First-principles data

| crystal | space group | case | theory | remark | result |
|---|---|---|---|---|---|
| rhodium monotelluride (RhTe) | P63/mmc | - | PBEsol + Boltzmann transport with electron-phonon scattering | the same calculation in r2SCAN missed its lab check on Hall coefficients for a constant mean free path | ordinary Hall effect (OHE) coefficient in a weak a-axis magnetic field at 295 K (negative for electrons) 0.585 ×10⁻¹⁰ m³/C; R_H (ordinary, B → 0, B ∥ c, T = 295 K, negative if electron-like) -0.580 ×10⁻¹⁰ m³/C; orientation-averaged normal Hall coefficient at 295 K (low field, negative for n-type conduction) 0.197 ×10⁻¹⁰ m³/C; μ_Hall (295 K, e-ph scattering only, from direction-averaged quantities) 0.94 cm² V⁻¹ s⁻¹ |
| gaseous HfOF2⁻ | - | doublet, anion of: difluorooxohafnium | ωB97X-D3(BJ) | - | zero point energy (ZPE) 0.153 eV |
| Si(110) at 1 ML H coverage (one H on every top-layer Si) | - | SiHCl3 adsorbed, 1.25 nm² slab cell, gas phase at 10 Pa | transition-state theory on optB88-vdW//r2SCAN+rVV10 | not checked against measurements | log10(equilibrium coverage) of the molecularly adsorbed species at 250 °C, as a fraction of sites and with reactions neglected -8.6 |
| Σ73 (11 -3 4)[11-2] symmetric tilt grain boundary in bcc Mo | - | - | r2SCAN | - | radius of the largest interstitial hole, to the nearest nucleus 2.23 angstrom |
| pristine Ru(0001) | - | (cyclopentadienyl)tris(dimethylamido)hafnium adsorbed on a full inhibitor layer of bis(dimethylamino)dimethylsilane (bound by SiMe2(NMe2)2 → SiC6H17N2* + ½ H2; 1.9 per nm²), less one molecule per cell,, 1.57 nm² slab cell, gas phase at 10 Pa | transition-state theory on rev-vdW-DF2//r2SCAN+rVV10 | not checked against measurements; with estimated vibrations | log10(equilibrium coverage) of the molecularly adsorbed species at 250 °C, as a fraction of sites and with reactions neglected -4.5 |
| the reaction Mo(NH)(PF3)* → MoN(PF3)* + H* on Mo/N-terminated β-Mo2N(001) | - | - | RPBE//rev-vdW-DF2 | this method puts whole depositions too far uphill | energy change of the surface reaction, each species adsorbed on its own 0.10 eV |
| short-circuited Pt(110)/Hf0.5Zr0.5O2(001)/Pt(110) capacitor with a polar Pca2_1 film | - | 8 cation planes thick, ordered alloy, fcc Pt strained to fit the film, abrupt single-domain model, polarization counted from cubic fluorite, polarized from bottom to top, with one O moved from the film's outermost layer into the electrode at the bottom interface, one per 79 Å², neutral cell | PBEsol with a finer k-mesh on r2SCAN+rVV10 geometries | not checked against measurements; the electrode is strained by up to 5.7%; an electrode reconstructed; the defect is spread over several sites; an unfinished lab check has two electrodes in the wrong order | ΔE for O transfer (film → electrode) 2.54 eV |
| wurtzite CdSe | P63mc | interstitial Ta | HSE06 | this charge state isn't settled | nearest-neighbor Ta-Se distance (charge state +4) 2.39 angstrom; nearest-neighbor Ta-Se distance (charge state +3) 2.72 angstrom; nearest-neighbor Ta-Se distance (charge state +2) 2.81 angstrom |
| substitutional F at the O site in a-InGaZnO with In:Ga:Zn = 5:1:6 | - | averaged over sites, E_F = CBM, ½F2 and ½O2 references | HISS | a learned potential made the glass; not checked against measurements; some sites trap no further electrons; some of its traps are shallow in r2SCAN, and may ionise in a larger cell | E^f (q = -1) 0.43 eV |
| Chevrel phase InMo6Se8 | R-3 | r2SCAN structure | r2SCAN + SOC | - | a-axis ρ₀λ figure of merit in the constant-mean-free-path approximation 47.0 ×10⁻¹⁶ Ω m²; (ρ₀λ)_c, constant mean free path 42.5 ×10⁻¹⁶ Ω m²; resistivity times electron mean free path (same λ for all states, from the directional mean of the conductivity) 45.4 ×10⁻¹⁶ Ω m² |
| CCO* on O-precovered Rh(211), 16.9 O nm⁻² | - | cell cross-section 1.07 nm^2 | r2SCAN+rVV10//rev-vdW-DF2 | the same calculation in rev-vdW-DF2 missed its lab check on clean surfaces; the surface itself rearranges; the layer rearranges into a lower form than its reference; may include a further rebuilding of the surface; the layer is metastable; the slab's lower magnetic state isn't used | formation energy (gas-phase references: CH4, H2O, H2) 3.75 eV; adsorption energy relative to that on the clean surface (positive = destabilized) 1.04 eV |
| wurtzite-structure AlN with 8.33% of its cation sites occupied by Lu | - | (0001) film, ε_xx = ε_yy = +2%, single SQS cell (Al44Lu4N48) | LDA | the same calculation in r2SCAN+rVV10 missed its lab check | electromechanical coupling factor kt² 17.7 % |
| amorphous indium gallium zinc oxide with an atomic ratio of In:Ga:Zn = 1:3:2 | - | Ga atom (bonded to 4 O at 1.82 to 1.86 Å), defect-free quenched configuration #3 | r2SCAN | such values missed their lab check; a learned potential made the glass | ⁷¹Ga quadrupole coupling constant (C_Q) -13.7 MHz; electric field gradient asymmetry parameter 0.74 |
| fragmentation of a free AuH molecule into the Au⁻ anion and atomic hydrogen upon electron capture | - | - | PBE0-D3(BJ)//ωB97X-D3(BJ) | not checked against measurements | thermochemical threshold at 0 K 0.89 eV |
| Ge (Fd-3m) with Sn on 1.56% of the Ge sites (6.8×10²⁰ cm⁻³) | - | periodic array of neutral dopants, at the undoped r2SCAN lattice, no spin-orbit coupling, conduction band edge taken at L | HSE06 on r2SCAN geometries | not checked against measurements | conduction band velocity normalized to the undoped band's at the level one electron per dopant would reach (corrected for the dopant array's band folding) 1; spectral weight retained by the unfolded CB at the energy that one electron per dopant would fill it to 98 %; Sn character of the conduction band at the Fermi level corresponding to one electron per dopant 0.8 %; site-projected conduction-band weight (replaced atom, before doping, at the level reached with one electron per dopant) 1.6 % |
| monoclinic HfO2(-111) hydroxylated to 2.3 bridged and 2.3 terminal OH groups/nm² | - | C atom (bonded to 2 H, N and C) of intact adsorbed (3-aminopropyl)triethoxysilane, adsorbed at a surface density of 0.76 × 10¹⁴ per cm² | HSE06 ΔSCF on r2SCAN+rVV10 geometries | its lab check passed, but had no case like this; partly dissociated, with a bond stretched by over 18%; a bond of the surface opens | E_B(C 1s) (adsorbate-free surface E_vac = 0, calibrated to one experimental line) 291.11 eV |
| niobium(III) nitride (NbN) | P-6m2 | Si interstitial defect | PBEsol on r2SCAN geometries | not checked against measurements | impurity formation energy of Si with μ_Si = E_bulk(Si) 8.11 eV |
| quartz (silicon(IV) oxide) | P3221 | pair made of a Zr dopant on a Si site and a vacant O site, charge +1, spin 1/2, about C1 symmetry, nucleus: O with 2 Si at 1.61 Å, 3.77 Å from the atom with the most spin | r2SCAN on HSE06 geometries | this charge is never the stable one; in a test radical the isotropic part was over 25% off the all-electron value | ¹⁷O isotropic hyperfine coupling constant -2.41 MHz; ¹⁷O anisotropic HFCC A_aniso (A∥ = A_iso + 2A_aniso) -0.56 MHz |
| [Ag(H2O)5]⁺(aq) + C2H4NO2⁻(aq) ⇌ [Ag(C2H4NO2)(H2O)3](aq) + 2 H2O | - | ligand, in any protonation state: glycinate | LC-ωPBE-D3(BJ)/SMD//B3LYP-D4 with no outer waters | the same calculation in ωB97M-V/SMD missed its lab check; the method's mean absolute error on like measurements is 8.8 log units; a structure keeps a stray imaginary mode | log K for binding at 25 °C 8.3 |
| an O vacancy with added NH near the interface of amorphous SiO2 on amorphous InGaZnO4 | - | 0.8 Å into the amorphous InGaZnO4 from interface 1 | HISS | one site in one model; not checked against measurements | E_B vs. free NH radical, positive if bound, constant charge +1 4.66 eV; E_B vs. free NH radical, positive if bound, constant charge 0 6.30 eV |
| 2×1 reconstruction of the clean Si(001) surface | - | reaction H2O(g) → OH* + H* (dissociative adsorption) at the two atoms of one dimer (bare Ge and bare Ge), periodic surface cell, 2.36 nm² | RPBE//r2SCAN+rVV10 | not checked against measurements; the adsorbed state is at another site | E_ads of the unreacted molecule (negative = bound) -0.42 eV |
| As DB (backed by 2 Ga) near the Al2O3/GaAs(001) interface (As-terminated GaAs) | - | 0.7 Å into the GaAs from interface 1, the upper As-terminated (001) face of GaAs against Al2O3, total charge 0, reaction: As• + H2 → As-H + H | LC-ωPBE | one path at one site in one model; a route with other bond changes is lower; the released atom ends up bonded, not free; not checked against measurements | TS energy referenced to the separated reactants, neutral dangling bond and gas-phase H2 0.77 eV |
| F_O in a-In2O3 | - | O site with In nearest neighbors at 2.05, 2.11, 2.20 and 2.23 Å before doping, E_C − E_F = 0, energies referred to ½F2 and ½O2 | HSE06 (relaxed in HSE06) | a learned potential made the glass; not checked against measurements; one site in one model; the ion has left its site, so it's more like an interstitial near a neutral vacancy | E^f (q = -1) 0.80 eV |
| In-Ga-O in the amorphous phase (In:Ga at. ratio 1:2) | - | O atom (bonded to 3 In and 1 Ga; to 2 In and 1 Ga without the defect; 3.57 Å from the defect) at an O vacancy (charge +2; the missing O was bonded to 1 In and 2 Ga; nearest metals Ga at 1.8 Å, Ga at 2.2 Å, In at 2.7 Å, Ga at 3.5 Å and Ga at 3.5 Å) | r2SCAN | such values missed their lab check; a learned potential made the glass; includes a lasting rearrangement of the glass; the sign means little, as η is near 1 | ¹⁷O quadrupole coupling constant (C_Q) 2.64 MHz; electric field gradient asymmetry parameter 0.99 |